1. hydroxylated monoclinic ZrO2(-111), with 4.5 bridging OH per nm², O atom (in C5H7O2; bonded to C, and to Zr of the surface) of reacted acetylacetone (enol) (split into C5H7O2 (on Zr) and H (on O)), coverage 0.75 per nm²: r2SCAN on r2SCAN+rVV10 geometries (remark: other products may be lower) ground-state QTAIM charge of O -1.25 e, O Bader charge (core-hole state, incl. hole charge) -0.75 e, change in adsorbate Bader electron population from the ground state to the core-hole state (overestimates electron transfer) 0.20
2. single gas-phase pair of neutral As and Tc atoms, lowest electronic state found, relative to the separated-atom limit: scalar-relativistic PBE0 (remark: not checked against measurements) interatomic potential at 1.3 Å 40.65 eV, interatomic potential at 1.4 Å 24.59 eV, interatomic potential at 1.5 Å 14.13 eV, interatomic potential at 1.6 Å 7.395 eV, interatomic potential at 1.8 Å 0.469 eV, interatomic potential at 2 Å -1.987 eV
3. gaseous LuBr2⁻, singlet, anion of: lutetium dibromide: ωB97X-D3(BJ) center-to-ligand Lu-Br separation 2.620 angstrom, Br–Lu–Br angle 180 degrees
4. CoSi$_{2}$(111) (bare, Si-Co-Si termination), surface Si atom (bonded to 3 Co and Si, and to N of the adsorbate; 0.1 Å above the adsorbate-free surface's top heavy atom) beside reacted SiH(NMe2)3 (split into C6H18N3Si (on Co and Si) and H (on Co)), surface coverage 0.91 nm⁻²: r2SCAN on r2SCAN+rVV10 geometries (remark: other products may be lower) ground-state QTAIM charge of Si 0.94 e, Si Bader charge (core-hole state, incl. hole charge) 0.04 e